{"formula": "TiV9O10", "sg": "C2/c", "xc": "r2SCAN+U", "bulk modulus [GPa]": 184}
{"formula": "CuInZrSe3", "sg": "Cmcm", "xc": "r2SCAN+rVV10", "shear modulus [GPa]": 25, "Young's modulus [GPa]": 63}
{"formula": "Ba2GeSi3", "sg": "Pnma", "xc": "DFT-HSE06", "calculated least direct gap [eV]": 1.38, "calculated band gap with spin-orbit coupling [eV]": 1.24}
{"formula": "Ba3PtZrSe2S4", "sg": "P21/c", "case": "K on Ba's site", "xc": "the study of a defect (r2SCAN, against HSE06's band edges, with one trapped carrier's self-interaction removed)", "defect's formation energy in mid-gap, under the growth that favours it [eV]": 0.08}
{"formula": "LiMgCd2BeInS6", "sg": "P2/m", "xc": "r2SCAN+rVV10", "volume [Å³/atom]": 22}
{"formula": "ScMg2Rh3", "sg": "P-3m1", "case": "(10-10) surface", "xc": "DFT-r2SCAN", "surface energy [J/m2]": 1.9}
{"formula": "Sc6GeTe5", "sg": "C2/m", "xc": "DFT-r2SCAN", "calculated band gap [eV]": 0.0}
{"formula": "CaTi2O5", "sg": "Pnma", "xc": "DFT-r2SCAN", "formation energy [eV/atom]": -3.4}
{"formula": "Zr7ReN8", "sg": "Fm-3m", "xc": "DFT-PBEsol", "bulk modulus [GPa]": 282}
{"formula": "Ho21Ga40Sb2", "sg": "P-1", "case": "(0 0 1) surface", "xc": "DFT-r2SCAN", "work function [eV]": 4.1}
{"formula": "SrBi2O6", "sg": "P-31m", "xc": "HSE06+D3", "magnetic moment [μB/atom]": 0.0}
{"formula": "K3Al11O18", "sg": "C2", "xc": "r2SCAN+rVV10", "magnetic moment [μB/atom]": 0.0}
{"formula": "Cs2MgCd2Te4", "sg": "Ibam", "xc": "r2SCAN+rVV10", "magnetic moment [μB/atom]": 0.0}
{"formula": "FeVO4", "sg": "P-1", "case": "element: O, face: (1 0 0)", "xc": "r2SCAN+U", "energy of a vacancy of O in a face [eV]": 1.91}
{"formula": "Ce3BiGe4O16", "sg": "C2", "xc": "DFT-r2SCAN", "remark": "the magnetic order is undecided", "largest atomic moment [μB]": 0.10, "magnetisation [T]": 0.03}
{"formula": "Sr2Bi3FeO12", "sg": "P-31m", "xc": "DFT-r2SCAN", "largest atomic moment [μB]": 2.34, "magnetisation [T]": 0.00, "lead of parallel spins over the best other order [meV per magnetic atom]": -2.5}